{"formula": "amorphous Ru36W24N40", "case": "melt-quenched", "xc": "GGA-PBEsol", "remark": "a learned potential made the glass", "density of states at the Fermi level [states/(eV atom)]": 0.53}
{"formula": "NH2/Ge(110):H, with each top-layer Ge bonded to a single H", "case": "non-dissociative adsorption, θ = 0.74 nm⁻²", "xc": "r2SCAN+rVV10", "remark": "not checked against measurements; at best metastable, as a reacted form is lower in r2SCAN+rVV10; a bond of the surface opens", "adsorption energy (negative if bound) [eV]": -0.99}
{"formula": "Ir(CH2CHCH2)(CO)3* + O* → Ir(CO)3* + CH2CH(CH2)O* on Ir(211) (7.7 O/nm² precoverage)", "case": "supercell area of 1.82 nm²", "xc": "r2SCAN+rVV10//rev-vdW-DF2", "remark": "the same calculation in rev-vdW-DF2 missed its lab check on clean surfaces' barriers; an adsorbed state may be short-lived; it may split as it lands; an earlier saddle may be higher", "activation barrier from the separately adsorbed reactants [eV]": 1.36}
{"formula": "V_O with added S near the a-HfO2/a-InGaZnO4 interface", "case": "0.8 Å from interface 1 on the amorphous InGaZnO4 side", "xc": "HSE", "remark": "one site in one model; a nearby site is lower; a lower state of another sort isn't counted; includes a wider rearrangement of the stack; a lower structure may be missing; the passivant doesn't stay bonded at the defect; an unsure charge correction; not checked against measurements", "passivation reaction energy (negative if exothermic) exchanging atoms with orthorhombic S8 (Fermi level at mid-gap of amorphous InGaZnO4) [eV]": -2.74, "passivation reaction energy (negative if exothermic) from H2S, releasing H2 (Fermi level at mid-gap of amorphous InGaZnO4) [eV]": -2.31}
{"formula": "otherwise H-covered Si(001)-2×1, with its top three layers of Ge", "case": "reaction B2H6(g) → BH3* + BH3(g) (dissociative adsorption) at the two atoms of one dimer (bare Ge and bare Ge), 2.36 nm² supercell", "xc": "r2SCAN+rVV10", "length of the new B-Ge bond in the product [Å]": 2.08}
{"formula": "amorphous indium-zinc oxide (5:1 In:Zn)", "case": "In atom (bonded to 6 O; 3.82 Å from the defect) (the lower in coupling of 2 such) at an O vacancy (charge 0; the missing O was bonded to 3 In; nearest metals In at 2.3 Å, In at 2.3 Å, In at 2.4 Å, In at 2.8 Å and In at 3.2 Å)", "xc": "LAK on r2SCAN geometries", "remark": "such values missed their lab check, which had only other elements; a learned potential made the glass", "quadrupole coupling C_Q of ¹¹⁵In [MHz]": -276}
{"formula": "rhombohedral Sb2Te3", "sg": "R-3m", "case": "interstitial Ni, with the pure elements as reservoirs", "xc": "rev-vdW-DF2 with HSE06 band edges", "remark": "an unsure finite-size correction; a lower state may be missing; not checked against measurements", "formation energy with Fermi level in mid gap [eV]": 0.60, "most stable charge with Fermi level in mid gap [e]": 0.00}
{"formula": "Al(CH3)2Cl* + ZrBr4* → Al(CH3)2BrCl* + ZrBr3* on the Al-terminated D023 ZrAl3(110) surface", "xc": "harmonic transition-state theory on RPBE//rev-vdW-DF2", "remark": "the saddle is only one stage's, and another may be higher; a much lower path may exist; DFT didn't follow the whole path", "log10 of the forward rate constant in s⁻¹ (200 °C, per site at unit coverages)": -5.8, "log10 of the forward rate constant in s⁻¹ (300 °C, per site at unit coverages)": -2.4, "log10 of the forward rate constant in s⁻¹ (400 °C, per site at unit coverages)": -0.1, "log10 of the backward rate constant in s⁻¹ (300 °C, per site at unit coverages)": 0.1}
{"formula": "1L Al2Se2Te (α-In2Se3 prototype, bottom→top Se-Al-Se-Al-Te)", "case": "relaxation started from the polar configuration with the tetrahedral metal site below the octahedral one", "xc": "r²SCAN", "remark": "not checked against measurements", "lattice constant [Å]": 3.890, "thickness between its outer atomic planes [Å]": 6.33, "height of the middle anion above the metals' mean [Å]": 0.382, "out-of-plane 2D polarization (positive upward) [pC/m]": -13.76, "electrostatic potential step (vacuum above minus below) [V]": -1.554}
{"formula": "reaction TaH3(cyclo[CCHCHCHCH])(Cp)* → TaH3(Cp)* + cyclo[CCHCHCHCH]* on N-terminated ε-TaN(10-11)", "xc": "rev-vdW-DF2", "remark": "this method missed its lab check; an adsorbate's ring lies on the surface, and has nearly left its metal; the saddle has no imaginary mode on a rigid slab; the barrier may be too low, as DFT didn't follow the whole path", "activation barrier from the adsorbed reactant [eV]": 1.31}
{"formula": "amorphous InGaZnO4 of low density (5.24 g/cm³)", "case": "O atom (neighbours Ga at 1.84 Å (which has 4 O), Ga at 1.84 Å (4 O), Zn at 2.02 Å (4 O)), defect-free, quenched sample 7, 1 eV broadening, energy scale calibrated to ZnO's measured peak", "xc": "r2SCAN with a full core hole", "remark": "not checked against measurements; a learned potential made the glass", "peak cross-section of the O K-edge absorption (1st of 2 peaks) [Mb]": 1.40, "peak cross-section of the O K-edge absorption (2nd of 2 peaks) [Mb]": 0.36}
{"formula": "adsorbate-free Si(100) with buckled Si-Si dimers in a p(2×2) arrangement", "case": "C atom (bonded to 2 H, N and C; one of 4 alike) of intact adsorbed SiH2(NEt2)2, surface concentration Γ = 0.42 nm⁻²", "xc": "PBEsol ΔSCF on r2SCAN+rVV10 geometries", "remark": "its lab check passed, but had no case like this; partly dissociated, with a bond stretched by over 18%; at best metastable, as a reacted form is lower", "core-level C 1s binding energy (from the vacuum level of the adsorbate-free surface, calibrated to one measured line) [eV]": 290.52}